DFT results

According to DFT-r2SCAN, SrNi₂Si₂(110) surface (space group No. 63) (2 Si termination above SrNi₂) has an outer atoms move out from slab middle (Si) of 0.01 Å.